Computed values

r2SCAN + a Boltzmann size-effect model run on B19 MoPt, (100) surface orientation, [010] transport direction, no grain boundaries, purely diffuse surface scattering (remark: not checked against measurements; its bulk resistivity comes from a calculation that missed its lab check) finished: square-wire resistivity at 295 K and 5 nm linewidth = 20.4 uOhm cm, square-wire resistivity at 295 K and 10 nm linewidth = 17.3 uOhm cm, square-wire resistivity at 295 K and 20 nm linewidth = 15.5 uOhm cm
r²SCAN run on O_i at the asymmetric 70° GB (10 -6 -4 1)/(8 -6 -2 -9), hcp Ru, ML-potential energy ranking 11 of 137 (1 = lowest energy), solute loading 0.99 atoms per nm² finished: shortest O–Ru interatomic distance = 2.01 Å, Q_Bader of solute O = -0.99 e, Voronoi cell volume of the O solute = 11.8 Å³
rev-vdW-DF2 run on SiH2Cl(ads) on hex. MoSi2(10-11) (Si-term.) (remark: a pose with a barely broken bond is lower; some starts fell apart, so it may be short-lived) finished: shortest Si–Mo bond length between adsorbate and surface = 2.58 Å, shortest bond from adsorbate Si to surface Si = 2.73 Å, shortest H–Mo bond length between adsorbate and surface = 1.79 Å, maximum Si-H bond length within the adsorbate = 1.82 Å, Si-Cl bond length of the adsorbed species = 2.17 Å
transition-state theory on optB88-vdW//r2SCAN+rVV10 run on amorphous SiO2 with 4.1 OH/nm², reaction O-H* + HfCpCl3 → O-HfCl3* + CpH (HfCpCl3 = trichloro(cyclopentadienyl)hafnium) at a full inhibitor layer of bis(dimethylamino)dimethylsilane (bound by SiMe2(NMe2)2 + H* → SiC4H12N* + C2H7N; 2.1 per nm²), 1.45 nm² surface unit cell, gas-phase pressure of 10 Pa (remark: not checked against measurements; an unconfirmed saddle; one patch of a glass that a learned potential made; the separated products may be too high; the slab has a lower form; with estimated vibrations) finished: log₁₀ of the net reaction rate per surface site (s⁻¹) at 150 °C, side reactions ignored = -15.7, log₁₀ of the net reaction rate per surface site (s⁻¹) at 250 °C, side reactions ignored = -13.2, log₁₀ of the net reaction rate per surface site (s⁻¹) at 350 °C, side reactions ignored = -11.5
vdW-DF2 run on HfI4 on a (2×1)-O overlayer at threefold hollows on W(110), θ_O = 1/2 ML, coverage 0.88 × 10¹⁴ cm⁻², molecular state finished: shortest bond from adsorbate Hf to surface O = 2.10 Å
HSE06 (partly with r2SCAN force constants) + T-matrix and Boltzmann transport run on silicon (Si), Ag interstitial defect, charge state +1, free-carrier scattering neglected, defect concentration 1 × 10²⁰ cm⁻³ (remark: the same calculation in r2SCAN missed its lab check on dopants that give free carriers) finished: κ_lat(200 K) = 90.4 W/(m K), κ_lat(400 K) = 54.3 W/(m K), κ_lat(600 K) = 40.0 W/(m K)
r²SCAN run on aluminum (Al) (Fm-3m), under equibiaxial tensile strain in the (111) plane, relaxed along the normal finished: dilatation (V − V0)/V0 at ε_biaxial = 0.8% = 1.0 %, dilatation (V − V0)/V0 at ε_biaxial = 2% = 2.4 %, dilatation (V − V0)/V0 at ε_biaxial = 4% = 4.9 %, dilatation (V − V0)/V0 at ε_biaxial = 6% = 7.4 %, dilatation (V − V0)/V0 at ε_biaxial = 8% = 9.8 %, dilatation (V − V0)/V0 at ε_biaxial = 10% = 12.2 %
HSE06 on r2SCAN geometries run on amorphous In-Ga-Zn-O (In:Ga:Zn = 1:1:2), O atom (bonded to 2 In and 2 Zn; 3.05 Å from the defect) at an O vacancy holding two H (charge +2; as one H on metal and a hydroxyl; the missing O was bonded to 2 In and 2 Zn; nearest metals Zn at 1.8 Å, In at 2.1 Å, In at 2.4 Å, Zn at 3.0 Å and Ga at 3.4 Å) (remark: such values missed their lab check; a learned potential made the glass) finished: C_Q(¹⁷O) = -2.50 MHz
PBE0-D3(BJ) run on gas-phase reaction Pt(acac)2 + HF → PtF(acac) + Hacac, acac: acetylacetonato (remark: not checked against measurements; the saddle lies below the separated products; a lower saddle may have been missed; the barrier from the reactants' complex may be much higher) finished: apparent enthalpy barrier of the single step at 298 K, relative to infinitely separated reactants = 102.9 kJ/mol, ΔS‡ (298 K, 1 bar), one step, relative to separated reactants = -123 J/(mol K)
optB88-vdW//r2SCAN+rVV10 run on bare TiN(100), reaction [C4H9O3P]H* + Mo(NtBu)2(NMe2)2 → [C4H9O3P]Mo(NtBu)2(NMe2)* + HNMe2 (Mo(NtBu)2(NMe2)2 = bis(tert-butylimido)bis(dimethylamido)molybdenum) at a full inhibitor layer of butylphosphonic acid (bound by BuPO3H2 → PC4H10O3* + ½ H2; 5.6 per nm²), less one molecule per cell,, 1.78 nm² cell (remark: not checked against measurements; from a constrained structure, not a true saddle) finished: TS energy relative to separated reactants = 3.60 eV, activation barrier from the adsorbed state = 4.66 eV
ωB97M-V//ωB97X-D3(BJ) run on the gas-phase dissociative electron attachment e⁻ + SnH2Br → SnHBr + H⁻ (remark: not checked against measurements) finished: thermochemical threshold at 0 K = 0.85 eV
r2SCAN-D4//ωB97X-D3(BJ) run on the gas-phase dissociation SiCpF3 → SiCpF2 + F (remark: not checked against measurements) finished: dissociation energy at 0 K = 6.81 eV
LAK on r2SCAN geometries run on amorphous In-Ga-Zn-O (In:Ga:Zn = 3:1:2), O atom (bonded to 1 In, 1 Ga and 1 Zn at 1.81 to 2.22 Å), pristine, quenched model 5 (remark: such values missed their lab check; a learned potential made the glass; the sign means little, as η is near 1) finished: C_Q(¹⁷O) = -3.26 MHz
RPBE run on boron nitride (BN) (F-43m) finished: a-axis lattice constant = 3.643 Å; vs experiment: a = 3.615 Å (zincblende, 298 K)
rev-vdW-DF2 run on solid Zr(C13H14)Br2 (C13H14 has SMILES CC(C)(c1ccc[cH-]1)c1ccc[cH-]1), molecular crystal, space group P21/m, 2 formula units per primitive cell finished: ρ = 2.121 g/cm^3, unique-axis length = 8.714 Å, wavenumber of the lowest-lying optical phonon at the Brillouin zone center = 24 cm-1
r2SCAN on r2SCAN+rVV10 geometries run on freestanding (101)-oriented tetragonal HfO2 (P42/nmc) thin film with a thickness of 6 cation layers, indexed on a 3.6 × 3.6 × 5.2 Å cell, bare, doped with 1 La for Hf and 1 F for O per 45 Å² cell, dopants in the outermost cation layer (remark: not checked against measurements; the doped film is only metastable) finished: solution energy (taking up hexagonal La2O3 and HF and giving off monoclinic HfO2 and H2O) = -2.912 eV per La, vacuum-level offset of the doped film minus that of the undoped film (dopant-side face relative to the opposite face) = -0.49 eV